Calculated properties

According to ωB97M-V//ωB97X-D3(BJ), gaseous AlMe(NCO)⁻ (anion of: (isocyanato)(methyl)aluminium) has a 2S+1 (ground state) of 1.
At the ωB97M-V//ωB97X-D3(BJ) level, gaseous ReI (name: rhenium monoiodide) (remark: a ground state's spin is unsure) shows a 2S+1 (ground state) of 7.
At the ωB97M-V//ωB97X-D3(BJ) level, gaseous RuO3F⁻ (anion of: fluorotrioxoruthenium) shows a 2S+1 (ground state) of 3.
At the ωB97M-V//ωB97X-D3(BJ) level, gaseous CoCl3⁻ (anion of: cobalt trichloride) shows a 2S+1 (ground state) of 4.